With r2SCAN, we obtain for Sr2YMnS5 in Cmc21 a hole eff. mass (a direction) of 1.8 m0, a b-axis hole effective mass of 4.8 m0 and a c-axis hole effective mass of 12 m0. With r2SCAN, we obtain for Sc2Pd3Si5 in Ibam an E_form of -0.7 eV atom⁻¹. With r2SCAN+U, we obtain for PuCrZnO6 in P-31c a volume per atom of 11 A^3/atom. Calculations on VMnF4 in P21/c with HSE06 yield a calculated E_gap of 3.2 eV.